RuCoNiAl<sub>3</sub> (P3m1) by PBEsol -> cell volume per atom 12.1 Å³ per atom
HfRuGe (P-6m2) by r2SCAN -> elastic tensor component C<sub>13</sub> 91.12 GPa, elastic tensor component C<sub>33</sub> 276.8 GPa, elastic tensor component C<sub>44</sub> 52.02 GPa, Hill-averaged Poisson ratio 0.371, polycrystalline longitudinal sound velocity 4.673 km s⁻¹, S-wave velocity of the polycrystalline material 2.118 km s⁻¹